First-principles data

Compound & Symmetry & Case & Functional & Remark & Result \\
\hline
Zr$_{5}$Si$_{3}$N & P6$_{3}$/mcm & - & r²SCAN & - & spin polarisation of the current, negative for the minority spin 0.00 %; lowest plasma frequency of any direction 2.24 eV; highest plasma frequency of any direction 3.27 eV; resistivity times mean free path 27.4 10⁻¹⁶ Ω m²; resistivity times mean free path, along the best axis 19.0 10⁻¹⁶ Ω m²; resistivity times mean free path, along the worst axis 35.2 10⁻¹⁶ Ω m² \\
V5B6 & Cmmm & (010) surface & r²SCAN & - & surface energy 3.94 J/m2 \\
Mo-Ni compound MoNi$_{8}$ & I4/mmm & - & r2SCAN, for the best-conducting or the mean polarisation & above a zero of ε1 at 11.03 eV that is too damped to count & energy of the lowest plasmon for the best-conducting or the mean polarisation 12.65 eV \\
NaAg$_{2}$AsSe$_{4}$ & I$\bar{4}$2m & - & r2SCAN+rVV10 & - & density 4.94 g/cm³; energy above competing phases 56 meV/atom; cohesive energy 2.98 eV/atom \\